Simulation summary

La5Rh2Ge (Fmmm); r2SCAN+SOC; DOS within ~0.4 eV of E_F 0.847 states/eV per atom
wolframite-type zinc tungstate, substitutional Ga impurity at the W site, 1 in every 4 substituted; DFT (r2SCAN) (remark: doubtful); substitution energy 8.13 eV
SrAgAl2Si (Imm2); HISS+SOC; DOS within ~0.2 eV of E_F 0.187 states/eV per atom
YSc2Pt9 (P4/mmm), neutral Pt vacancy (site 4 of 4), 24-atom cell, chemical potentials of the pure elements; MACE-MPA-0 (machine-learned potential); E_form 1.59 eV